First-principles data

compound	space group	system	functional	result
Sc16RhAl47	I4/mmm	(001) surface	DFT (r2SCAN)	surface energy per unit area 1.52 J/m2
Mo15 Se19 Tl3(001) slab	P2₁/m, monoclinic	slab: large	RPBE	DFT (RPBE) adsorption energy for H* -0.01 eV